Simulation summary

According to rVV10, a neutral S vacancy in HfZrTaS6 in P312 (27-atom cell) has an electronic density of states near the Fermi level (within about 0.4 eV) of 0.449 states/eV per atom.

According to DFT (PBEsol), the (001) surface of Ti2CuAl in P2_1/m (7.5-Å-thick slab) has an E_vac − E_F of 4.25 eV.